First-principles data

Task: estimate the PBE0-D3(BJ)/SMD//B3LYP-D4 result for rupture of the silicon–carbon bond of the low-k organosilicate model compound Si(OH)F2-CH3 by the NH2O⁻ anion in an aqueous medium (3 added explicit waters, c(etchant) = 1 mol/L, along the associative path) (remark: this method missed its lab check).
Answer: overall free-energy barrier ΔG‡ (25 °C, largest climb from the reactants or any earlier minimum, even an off-pathway one) 119.3 kJ mol⁻¹ and log10 k (Eyring, per bond, k in s⁻¹, 25 °C, 1 M etchant) -8.1

Task: estimate the PBEsol on rescaled r2SCAN geometries result for He interstitial migration in titanium aluminum nitride (TiAlN2) (I4_1/amd) (remark: not checked against measurements).
Answer: diffusion barrier along [001] without ZPE correction 0.31 eV and ZPE-corrected migration barrier in the [001] direction (ZPE from r2SCAN) 0.26 eV

Task: estimate the B3LYP-D4/C-PCM result for the transition state for aqueous cleavage of the Sn-O bond in the SnF3-OSn(OH)3 cluster model of SnO2 by OH⁻ (3 further explicit waters, etchant at 1 mol/L, hydrolysis; at this point: Sn-O breaks).
Answer: Sn–O distance to the leaving group 3.352 Å and imaginary frequency magnitude 51 cm⁻¹

Task: estimate the r2SCAN+rVV10 result for wurtzite Zn0.67Mg0.33O doped with Li on 8.33% of cation sites and charge-compensated by vacancies on 4.17% of the O sites (fully relaxed, one Zn28Mg16Li4O46 SQS, lowest unconstrained polarization switching pathway found for 48 f.u.) (remark: not checked against measurements).
Answer: barrier height for polarization switching 36.0 meV per formula unit

Task: estimate the r2SCAN+rVV10 result for cubic (B1) Zn0.67Mg0.33O with 4.17% Li on the cation sublattice and 2.08% compensating vacancies on the O sublattice (relaxed lattice parameters and positions (zero stress), one Zn30Mg16Li2O47 SQS, no configurational averaging).
Answer: effective coordination number of zinc 5.7, mean bond length of zinc atoms 2.109 Å, effective coordination number of magnesium 6.0, mean bond length of magnesium atoms 2.101 Å, effective coordination number of lithium 5.9 and mean bond length of lithium atoms 2.167 Å

Q: What does HSE06 give for Ir on Zr's site in monoclinic ZrO2 (P21/c) (net spin 0 μB at charge -1 and 1 μB at charge -2) (remark: a lower electronic state was found; one charge is never the lowest (negative U); from an extrapolated curve; such values missed their lab check)?
A: The E_rel (q = -2, from the q = -1 geometry) is 1.76 eV.

Q: What does rev-vdW-DF2 give for the sublimation Sr2(C9H19N4)4(s) → Sr2(C9H19N4)4(g) (C9H19N4 has SMILES CC(=CC(C)=NN(C)C)[N-]N(C)C) (molecular crystal, space group P21/c, Z = 2 in the primitive cell) (remark: this method missed its lab check on differences between like compounds; this functional's sublimation energies depend on the pseudopotentials)?
A: The static sublimation energy without vibrational contributions is 237.5 kJ mol⁻¹, the subl. enthalpy (298 K, ΔE_static − 2RT approximation) is 232.5 kJ mol⁻¹, the energy required to separate the crystal into isolated molecules frozen at their crystal geometry is 255.8 kJ mol⁻¹ and the energy change upon gas-phase geometry optimization of a molecule extracted from the crystal is -18.3 kJ mol⁻¹.

Task: estimate the r2SCAN-D4//ωB97X-D3(BJ) result for the reactant complex of the gas-phase abstraction Ta(CH3O)5 + H → Ta(CH3O)4(HCHO) + H2 (doublet) (remark: not checked against measurements).
Answer: enthalpy relative to the separated reactants at 298 K -1.4 kJ mol⁻¹

Task: estimate the ωB97M-V/C-PCM//B3LYP-D4 result for Ti(OH)3–OTi(OH)3 + H3O⁺(aq) (Ti–O acid hydrolysis, TiO2 cluster model) (reactants plus 2 explicit H2O, etchant conc. 1 M, hydrolysis route) (remark: this method missed its lab check; the metal has fewer neighbors than in many solids, so may react far more easily than its film; the metal may hold too few waters; ωB97M-V's barriers on metals are below measured ones; forms with a further bridge, which can be much lower, were left out).
Answer: activation free energy at 25 °C (largest rise from the reactants or any earlier minimum) 34.9 kJ mol⁻¹ and log10 k (Eyring, per bond, k in s⁻¹, 25 °C, 1 M etchant) 6.7

Task: estimate the r2SCAN result for an In atom (neighbours O at 2.04, 2.05, 2.24, 2.28 and 2.56 Å; H at 1.97 Å; nearest metal Zn at 3.03 Å; 1.97 Å from the defect) at an O vacancy holding one H (charge 0; as H on metal; the missing O was bonded to 1 In, 2 Ga and 1 Zn; nearest metals Ga at 1.8 Å, In at 1.9 Å, Zn at 2.6 Å, Ga at 2.6 Å and In at 3.6 Å) in In-Ga-Zn oxide (amorphous, 1:2:1 metal atomic ratio) (remark: not checked against measurements; a learned potential made the glass; this method's Ga and In couplings were 30 to 70% too small in two measured radicals; the isotropic part lacks core polarization; this form is never the stable one in HSE06).
Answer: A_iso(¹¹⁵In) 74.7 MHz, ¹¹⁵In hyperfine coupling tensor principal component (smallest in magnitude) 61.5 MHz, ¹¹⁵In hyperfine interaction along the principal axis of second-strongest coupling 63.9 MHz and largest-magnitude principal value of the ¹¹⁵In hyperfine tensor 98.6 MHz

Q: What does r2SCAN give for RuSi (Pm-3m) (in hydrostatic tension) (remark: past the first instability in r2SCAN)?
A: The relative volume change at 6% mean linear strain is 19.1 %, the relative volume change at 8% mean linear strain is 26.0 %, the relative volume change at 10% mean linear strain is 33.1 %, the relative volume change at 12% mean linear strain is 40.5 %, the relative volume change at 14% mean linear strain is 48.2 % and the relative volume change at 16% mean linear strain is 56.1 %.

Q: What does HSE06 give for a Co_{Ti} center in rutile (titania) (charge 0, spin 1/2, about C1 symmetry, nucleus: Ti with 6 O at 1.88 to 2.01 Å, 3.5 Å from the atom with the most spin) (remark: hardly checked against measurements for such a metal; a lower, rearranged state exists)?
A: The smallest-magnitude principal value of the ⁴⁷Ti hyperfine tensor is 0.80 MHz, the intermediate-magnitude principal value of the ⁴⁷Ti hyperfine tensor is 0.83 MHz, the principal value of A(⁴⁷Ti) with the largest magnitude is 1.05 MHz and the core spin-polarisation contribution to the ⁴⁷Ti Fermi contact term is -0.05 MHz.

Task: estimate the rev-vdW-DF2 result for the reaction 5/2 Al(C2H5)3(g) + 1/2 [RuF5]2(g) → Ru(s) + 5/2 Al(C2H5)2F(g) + 5/2 C2H4(g) + 5/2 HF(g) (remark: this method missed its lab check, putting depositions too far uphill).
Answer: ΔE_elec of reaction -4.82 eV, Gibbs reaction energy at 200 °C, all gases at 1 bar each -8.16 eV, Gibbs reaction energy at 300 °C, all gases at 1 bar each -8.82 eV and Gibbs reaction energy at 400 °C, all gases at 1 bar each -9.46 eV

Task: estimate the r2SCAN result for P diffusion along the coincidence interface of Ru(0001) with Si-terminated 3C-SiC(111) (matched at 4:3 surface cells, rotated by 30°, SiC strained by 1.4% and 1.4%) (remark: this method missed its lab check; an idealized interface).
Answer: energy barrier for migration along [2-1-10] of the pair formed by P on a Ru site and a Ru vacancy 1.07 eV, energy barrier for migration along [01-10] of the pair formed by P on a Ru site and a Ru vacancy 1.07 eV, diffusion barrier of the P interstitial or interstitialcy along [2-1-10] 0.88 eV and diffusion barrier of the P interstitial or interstitialcy along [01-10] 0.88 eV

Task: estimate the r2SCAN result for a V_O–H pair near the orthorhombic Hf0.5Zr0.5O2(100)/amorphous SiO2 heterointerface (5.7 angstroms inside the SiO2 (amorphous) from interface 1) (remark: one site in one model; shallow levels aren't counted; the passivant doesn't stay bonded at the defect; includes a wider rearrangement of the stack).
Answer: stable charge state with the Fermi level at the VBM of orthorhombic Hf0.5Zr0.5O2 3 e and lowest-energy charge state with the Fermi level at the conduction-band minimum of orthorhombic Hf0.5Zr0.5O2 0.00 e

Task: estimate the r2SCAN+rVV10 result for the reaction Al(N2H4)* + N2H4(g) → Al(N2H4)2* at the added Al atom (originally bonded to 5 F) on α-AlF3(01-12) with one added AlF3 unit (1.92 nm² cell) (remark: not checked against measurements; a state may be metastable).
Answer: ΔE_rxn for the ligand-uptake step -1.91 eV